A Ga atom (bonded to 4 O; 3.09 Å from the defect) at interstitial H (charge -1; as a hydroxyl; nearest metals Ga at 2.3 Å, Ga at 2.4 Å, Ga at 3.0 Å, Ga at 3.0 Å and Ga at 3.1 Å) in amorphous InGaZnO4 of low density (5.53 g/cm³) was studied in LAK on r²SCAN geometries (remark: such values missed their lab check; a learned potential made the glass; metals trap two of the electrons, and in HSE06 such forms are almost never as stable as charge +1; includes a lasting rearrangement of the glass), where its C_Q(⁷¹Ga) equals 17.0 MHz.